Calculated properties

According to MACE-MPA-0 (machine-learned potential), Mg2Ge2Sb3P (C2) has a bulk modulus of 45 GPa.

According to HSE, orthorhombic AgCu$_2$Al$_4$ (#65) (remark: doubtful: it includes the strain energy of another functional's geometry) has an energy of formation of -0.06 eV/atom.

At the AM05 level, tetragonal Ta$_2$Cd (#139) shows a lowest optical phonon at the zone centre (negative if imaginary) of 146.0 cm⁻¹.

At the DFT-LDA level, tetragonal CrAu$_2$ (#139) (+2.4% uniaxial strain along [001], other dimensions held) shows a calculated band gap of 0.00 eV.

At the DFT-LDA level, tetragonal PtNi$_6$Au (#123) shows a density of states within about 0.2 eV of the Fermi level of 1.643 states/eV per atom, a spin polarisation near the Fermi level of -69.52 % and a largest spin moment on one atom of 0.615 μB.

According to r²SCAN, CmPt2 (Fd-3m) (-1% uniaxial strain along [111]) has a net moment of 2.35 μB/atom.

According to r²SCAN, triclinic AgAlHBr$_3$ (#1) has an energy of formation of -0.83 eV/atom.

At the rev-vdW-DF2 level, beta-As2Te3 (R-3m) (+0.8% uniaxial strain along [0001]) (remark: doubtful: the gap is so narrow that the bands may be crossed or inverted) shows a calculated smallest direct gap of 0.103 eV. Measurements on unstrained As2Te3 (monoclinic, C2/m) find a band gap of 1.0 eV (0 K).